compound  symmetry  system  functional  theoretical energy band gap [eV]  experiment
zinc-blende CdS  F-43m  -  DD-r²SCANH with spin-orbit coupling  2.62  band gap = 2.42 eV (sphalerite, 298 K)
Sc$_4$PSe$_3$  No. 65  -  r²SCAN  0.00  -
Ba$_4$Mo$_3$O$_{10}$  No. 139  -  HSE  0.00  -
Na$_2$ZnBr$_4$  No. 62  start: r²SCAN  GW (G0W0 from r²SCAN)  6.66  -